Calculated properties

orthorhombic RbLi2P (space group Pmmn, #59) / HSE06 / calculated least direct gap: 1.51 eV / calculated band gap with spin-orbit coupling: 1.51 eV
tetragonal Sr2Ru7B8 (space group P42/m, #84), Ru-99 Mossbauer data / r2SCAN / mean isomer shift against Ru metal: -0.24 mm/s